Calculated properties

β-Sn3N4 (P63/m); DFT (r2SCAN); mean atomic volume 16.6 Å³ per atom
Na3BaSr2P3 (Amm2); DFT-PBE; electron band mass 0.16 m_0
MgCa (R3̄m), (112̄0) surface, 14.8 Å thick film; DFT-PBE; average nearest-neighbor distance 3.392 angstrom; height difference between the highest and lowest nuclei in the film 13.07 angstrom; shortest nearest-neighbor distance 3.252 angstrom
BaSrSbVO₆ (F4̄3m), La on the Sr site, 1 out of 4; DFT-PBE (remark: doubtful); DOS near EF (about ±0.4 eV) 0.367 states/eV per atom; spin polarization P close to the Fermi level 95.09 %
thorite (thorium silicate), (100) surface, 10.7 Å thick film; DFT-PBEsol; surface energy γ 0.83 J/m2
Sn₂TiS₆, isolated sheet; DFT (r2SCAN); CBM depth below vacuum 5.79 eV
Al₃GaPBi₂Sb (Cm); PET-MAD-S 1.6 (machine-learned potential); G_VRH 30.32 GPa; E_VRH 76.31 GPa; frequency of the highest optical mode at Γ in the computed cell 373.8 cm^-1; formation energy referenced to the I4̄2m phases of Ga₄PBi₂Sb and Al₄PBi₂Sb 2.265 meV per atom; polycrystalline Poisson's ratio ν (Hill average) 0.258; longitudinal acoustic velocity (polycrystalline average) 4.180 km/s
MoWO₆ (Pm), isolated sheet, N = 2 layers; DFT-PBE; hole eff. mass (directional harmonic avg.) 1.204 m_0